First-principles data

Compound & Space group & Theory & Remark & E_form [eV atom⁻¹] \\
\hline
TiPtNiZn & I-4m2 & DFT-LDA & doubtful: it includes the strain energy of another functional's geometry & -0.7 \\